Computed values

compound & symmetry & functional & r2SCAN gap without the coupling [eV] \\
\hline
PdSrS$_{2}$ & Cmcm, #63 & DFT-r2SCAN & 0.55 \\
Li2AgLaBr6 & R3 & DFT-r2SCAN & 3.56 \\
C$_{15}$H$_{18}$NOP & P2$_{1}$, #4 & DFT-r2SCAN & 3.33 \\
cesium tetraperoxotantalate (Cs$_{3}$Ta(O$_{2}$)$_{4}$) & I$\bar{4}$2m, #121 & DFT-r2SCAN & 3.90 \\
Sn$_{2}$Be$_{2}$As$_{3}$P & C2, #5 & DFT-r2SCAN & 0.99 \\
CuP$_{15}$ & P$\bar{1}$, #2 & DFT-r2SCAN & 1.31 \\
sodium tetraselenide (NaSe$_{2}$) & I$\bar{4}$2d, #122 & DFT-r2SCAN & 1.49 \\
C$_{22}$H$_{30}$O$_{4}$S$_{2}$Si$_{2}$ & P$\bar{1}$, #2 & DFT-r2SCAN & 2.58 \\